Calculated properties

According to DFT (LDA), the (100) surface of IrB in Cmcm (8.1 Å film) has a density of states within about 0.2 eV of the Fermi level of 0.323 states/eV per atom.

At the DFT (LDA) level, RbLiZnO2 in C2/m (remark: doubtful: it includes the strain energy of another functional's geometry) shows a formation energy of -1.8 eV per atom.